Within mBJ, ZrSi₂O₆ (C222) (+2.4% (001) biaxial strain) is found to have a computed smallest direct gap of 6.371 eV.